HSE06-D3//r2SCAN+rVV10 run on acetone adsorbed on amorphous SiO2 with 4.1 Si-CH3 per nm², coverage 0.69 per nm², reacted: C4H9O (with CH3 from the surface, on Si) (remark: not checked against measurements; one small patch, and a learned potential made the glass; other products may be lower) finished: reactive chemisorption energy, gas-phase reference (negative = exothermic) = -1.63 eV
r2SCAN+rVV10 run on Hf(NMe2)4 adsorbed on GaN(0001), with OH on three in four of the top Ga atoms and H2O on the rest, coverage 0.95 per nm², reacted: split into HfC6H19N3 (with H from the surface, on O) and C2H7N (with H from the surface, unbound), 1 Hf-N bond opened (remark: not checked against measurements; the slab has an unscreened polarization field; the surface is metastable, as it has a lower form; other products may be lower) finished: reactive chemisorption energy, gas-phase reference (negative = exothermic) = -3.49 eV
rev-vdW-DF2//r2SCAN+rVV10 run on adsorption structure of B2H6 on bare, non-hydroxylated m-ZrO2(-111), coverage 0.75 per nm², reacted: 1 of its B on 1 O, 3 of its H on 1 Zr, 1 of its B on 1 Zr, rearranged, and in the adsorbate 1 B-H bond opened (remark: not checked against measurements; other products may be lower) finished: reactive chemisorption energy, gas-phase reference (negative = exothermic) = -1.55 eV
rev-vdW-DF2 run on EtSH adsorbed on bare TiN(111), ending in Ti, coverage 1.08 per nm², reacted: split into C2H2 (on Ti), S (on Ti) and 4 × H (on Ti), 3 C-H, 1 S-C and 1 S-H bonds opened (remark: the same calculation in r2SCAN+rVV10 missed its lab check; other products may be lower) finished: reactive chemisorption energy, gas-phase reference (negative = exothermic) = -10.19 eV
rev-vdW-DF2//r2SCAN+rVV10 run on SnCl4 adsorbed on H-terminated Si(100)-(2×1) with one H per dimer atom, coverage 0.85 per nm², reacted: split into SnCl3 (on Si) and Cl (on Si), 1 Sn-Cl bond opened (remark: not checked against measurements; other products may be lower) finished: reactive chemisorption energy, gas-phase reference (negative = exothermic) = -1.15 eV
rev-vdW-DF2//r2SCAN+rVV10 run on HF adsorbed on bare AlN(10-10), coverage 1.08 per nm², reacted: split into F (on Al) and H (on N), 1 F-H bond opened (remark: not checked against measurements) finished: reactive chemisorption energy, gas-phase reference (negative = exothermic) = -3.42 eV
rev-vdW-DF2 run on N2O adsorption complex on clean W(110), coverage 0.88 per nm², reacted: split into N2 (on W) and O (on W), 1 N-O bond opened (remark: the same calculation in r2SCAN+rVV10 missed its lab check; other products may be lower) finished: reactive chemisorption energy, gas-phase reference (negative = exothermic) = -6.21 eV
vdW-DF2 run on HBr on O-precovered Ru(0001) (quarter monolayer, hcp hollows, 2×2 periodicity), coverage 0.99 per nm², reacted: split into Br (on Ru) and H (on Ru), 1 Br-H bond opened (remark: not checked against measurements; other products may be lower) finished: reactive chemisorption energy, gas-phase reference (negative = exothermic) = -1.23 eV